First-principles data

With transition-state theory on r²SCAN-D4//PBE0-D3(BJ) with Lindemann falloff, we obtain for the gas-phase reaction SiF(CH3)3 → Si(CH2)(CH3)2 + HF (remark: the same calculation in ωB97M-V missed its lab check on main-group rates; the saddle lies below the separated products) a log10 of the rate constant in s⁻¹ (300 °C, in 100 Pa of N2) of -16.7.
Calculations on an In atom (with a share of the trapped electrons; neighbours O at 2.15, 2.17, 2.27 and 2.35 Å; nearest metal Zn at 2.69 Å; 3.96 Å from the defect) at interstitial H (charge -1; as a hydroxyl; nearest metals Ga at 2.3 Å, Ga at 2.4 Å, Ga at 2.7 Å, Zn at 2.7 Å and Zn at 2.7 Å) in glassy InGaZnO$_{4}$ with HSE06 ΔSCF on r²SCAN geometries (remark: not checked against measurements; a learned potential made the glass; the structure isn't a minimum in HSE06; it may ionize in a larger cell; metals trap two of the electrons, and in HSE06 such forms are almost never as stable as charge +1; includes a lasting rearrangement of the glass; without the cell's charged background, about 0.2 eV higher per unit of positive charge) yield a core-level In 3d binding-energy shift (relative to its element's mean in the defect-free film) of -0.44 eV.
Calculations on the gas-phase dissociative electron attachment e⁻ + AlMe2(GeH3) → AlMe(GeH3) + CH3⁻ with PBE0-D3(BJ)//ωB97X-D3(BJ) (remark: not checked against measurements) yield a thermochemical threshold energy at 0 K of 3.38 eV.
With DFT-r2SCAN, we obtain for an In atom (bonded to 5 O; 2.07 Å from the defect) at an O vacancy (charge +2; the missing O was bonded to 1 In and 3 Zn; nearest metals Zn at 1.9 Å, In at 2.1 Å, Zn at 2.2 Å, Zn at 3.1 Å and Zn at 3.2 Å) in indium zinc oxide (amorphous, 1 In per 1 Zn) (remark: such values missed their lab check, which had only other elements; a learned potential made the glass) a quadrupole coupling C_Q of ¹¹⁵In of -320 MHz and a field-gradient asymmetry η of 0.17.